{"compound": "fluorinated α-Al2O3(0001), with 10.2 F per nm²", "system": "ligand transfer F* + SiHCl(CH3)2 → H* + SiFCl(CH3)2, which hands H to a top Al atom (originally bonded to 2 O and 2 F), 1.37 nm² cell", "method": "r2SCAN+rVV10", "remark": "not checked against measurements; the starting site has a lower form", "pre-reaction adsorption energy, negative for a bound state [eV]": -0.50, "reaction energy from the separated reactants to the separated products [eV]": 0.26, "reaction energy before product desorption, relative to the separated reactants [eV]": -0.28, "E_des of the gaseous product [eV]": 0.54}
{"compound": "β-Si3N4(0001) with 6.0 NH2/nm² and 6.0 NH/nm²", "system": "band of the wag of H bonded to two B (mixed with the twist of BH2 bonded to B and N; wag of BH2 bonded to B and N; one mode per cell) at the reacting site after the step N-H* + B2H6 → N-B2H5* + H2, 1.5 nm² cell", "method": "rev-vdW-DF2", "remark": "such values missed their lab check in r2SCAN+rVV10; the product may have lower forms", "harmonic frequency [cm^-1]": 1046}
{"compound": "amorphous In-Ga-Zn-O (In:Ga:Zn = 3:2:1)", "system": "In atom (bonded to 5 O and 1 H; to 6 O without the defect; 2.29 Å from the defect) at an O vacancy holding two H (charge +2; as one H on metal and a hydroxyl; the missing O was bonded to 2 In and 2 Ga; nearest metals Ga at 1.7 Å, In at 2.3 Å, In at 2.4 Å, Ga at 2.6 Å and In at 3.5 Å)", "method": "r2SCAN", "remark": "such values missed their lab check, which had only other elements; a learned potential made the glass", "¹¹⁵In quadrupolar coupling constant C_Q [MHz]": 294, "EFG asymmetry parameter η": 0.76}
{"compound": "monoclinic zirconium dioxide", "system": "rhodium replacing zirconium, charge +1, spin 1, about C1 symmetry, nucleus: Zr with 7 O at 2.03 to 2.32 Å, 3.45 Å from the atom with the most spin", "method": "PBEsol on HSE06 geometries", "atomic spin population (Voronoi partitioning) [electrons]": 0.002}
{"compound": "adsorbate-free CoSi2(111) cut to expose an intact Si-Co-Si sandwich layer", "system": "I atom (bonded to Si) of intact adsorbed SiI4, coverage 0.91 per nm²", "method": "PBEsol ΔSCF on r2SCAN+rVV10 geometries", "remark": "its lab check passed, but had no case like this; at best metastable, as a reacted form is lower; a charge-transfer final state, so the main line may lie higher", "I 3d5/2 BE (vs. EF, one-point calibration to experiment) [eV]": 619.49}
{"compound": "solute Ni at the Σ9 (111)/(-1-15) asymmetric grain boundary ([1-10] tilt axis) in fcc copper", "system": "one solute atom per 1.00 nm²", "method": "r2SCAN", "remark": "not checked against measurements", "ΔE_seg,FS from substitutional bulk Cu, minimum-energy site on either fracture surface, negative if bound [eV]": 0.00}
{"compound": "amorphous In-Ga-Zn oxide (In:Ga:Zn = 1:1:4)", "system": "Zn atom (bonded to 4 O; 2.68 Å from the defect) at an O vacancy with one H 3.6 Å away (charge -1; as H on metal; the missing O was bonded to 2 In and 2 Zn; the metals nearest to the vacant site are In at 1.8 Å, In at 2.1 Å, Zn at 2.3 Å, Zn at 2.4 Å and In at 3.5 Å)", "method": "HSE06 on r2SCAN geometries", "remark": "such values missed their lab check; a learned potential made the glass; it may ionize in a larger cell; metals trap two of the electrons, and in HSE06 such forms are almost never as stable as charge +1; the sign means little, as η is near 1", "QCC C_Q for Zn-67 [MHz]": -20.9}
{"compound": "silicon carbide", "space_group": "P6_3mc, no. 186", "system": "O_C at an a-type edge threading dislocation, 4H polytype, Burgers vector 1/3⟨11-20⟩, line along [0001], glide plane (1-100), lowest core structure found, one defect per 10.1 Å of line", "method": "r2SCAN", "dNN(O), bulk, q = +2 [Å]": 2.01, "Lowdin charge of O, bulk defect in charge state +2 [e]": -0.68}
{"compound": "initially bare GaAs(110), after adsorbing 17.7 F per nm²", "system": "reaction HF(g) → F(surface) + 1/2 H2(g), 1.35 nm² cell", "method": "RPBE//r2SCAN+rVV10", "remark": "r2SCAN+rVV10 missed its lab check on metals; a rebuilt layer, which a real surface needn't reach", "mean reaction energy between zero coverage and this coverage [eV]": -0.27}
{"compound": "reactant complex of the gas-phase ligand exchange Ta((CH3)3CN)(N(CH3)2)3 + SiH2Cl2 → TaH((CH3)3CN)(N(CH3)2)2 + SiHCl2N(CH3)2", "system": "singlet", "method": "ωB97X-D3(BJ)", "entropy relative to the separated reactants at 298 K and 1 bar [J/(mol K)]": -196.3, "Ta···Cl separation in the additional bonding contact between the reactants [Å]": 2.82, "Mayer bond order of the additional Ta–Cl bond between the two reactants": 0.33, "sum of Hirshfeld atomic charges Σq over the fragment from reactant 1 [e]": 0.20}
{"compound": "amorphous In-Ga-Zn-O (In:Ga:Zn = 1:3:6)", "system": "O atom (bonded to 1 In, 1 Ga and 1 Zn; 3.98 Å from the defect) at an O vacancy with one H 2.3 Å away (charge -1; as H on metal; the missing O was bonded to 1 Ga and 3 Zn; the metals nearest to the vacant site are Ga at 1.5 Å, Zn at 1.7 Å, Zn at 1.7 Å, Zn at 2.6 Å and In at 3.4 Å)", "method": "LAK on r2SCAN geometries", "remark": "such values missed their lab check; a learned potential made the glass; metals trap two of the electrons, and in HSE06 such forms are almost never as stable as charge +1", "nuclear quadrupole coupling constant C_Q of ¹⁷O [MHz]": 3.57}
{"compound": "α-cristobalite SiO2(101) with 4.9 single silanols per nm²", "system": "gain peak (mostly the O-H stretch of hydrogen-bonded OH bonded to Si; the higher in wavenumber of 2 such) in the infrared difference spectrum (after less before, reacting groups only, field normal to the surface, 20 cm-1 line width) of the step Hf-O-H* + GaMe3 → Hf-O-GaMe2* + CH4 (earlier: HfCl4 binds at O-H and loses Cl as HCl, then H2O replaces the grafted group's Cl with OH, releasing HCl (three times)), 1.6 nm² cell", "method": "r2SCAN+rVV10", "remark": "not checked against measurements; the product may have lower forms", "gain in integrated IR intensity per cell, taken as that of one line of matching height [km/mol]": 180}
{"compound": "amorphous Ga2O3", "system": "O atom (bonded to 2 Ga; 2.77 Å from the defect) at an O vacancy holding one H (charge +1; as H on metal; the missing O was bonded to 3 Ga; nearest metals Ga at 1.9 Å, Ga at 2.0 Å, Ga at 2.4 Å, Ga at 2.8 Å and Ga at 3.6 Å)", "method": "r2SCAN", "remark": "such values missed their lab check; a learned potential made the glass; the sign means little, as η is near 1", "nuclear quadrupole coupling constant C_Q of ¹⁷O [MHz]": 4.65, "EFG asymmetry parameter η": 1}
{"compound": "Mo substituting for Rh at the Σ3 (111)[1-10] symmetric tilt grain boundary in CsCl-type RhAl", "system": "one solute atom per 0.61 nm²", "method": "RPBE", "remark": "not checked against measurements; the fracture surfaces are metastable", "free-surface minus interface segregation energy per solute atom (Rice-Wang, negative = embrittling), with the most stable site on either fracture surface [eV]": 1.07}
{"compound": "S at the coincidence interface of Ru(0001) with two sheets of graphene", "system": "substituting on the most compressed Ru site, one solute atom per 0.82 nm², matched at 13:16 surface cells, rotated by 13.9°, graphene strained by -1% and -1%", "method": "r2SCAN+rVV10", "remark": "not checked against measurements; an idealized interface, with no sites tried inside the graphene", "segregation energy relative to a substitutional site in bulk Ru (negative = favorable segregation) [eV]": -2.14}
{"compound": "the reaction CH3CH(CH3)NCHCH3* → CH3CH(CH3)NCCH3* + H* on Al-terminated NiAl(100)", "method": "r2SCAN+rVV10//rev-vdW-DF2", "remark": "the same calculation in rev-vdW-DF2 missed its lab check", "intrinsic activation energy of the surface step, from the adsorbed reactant [eV]": 0.49, "saddle-point energy with respect to the gaseous reactant [eV]": -2.11}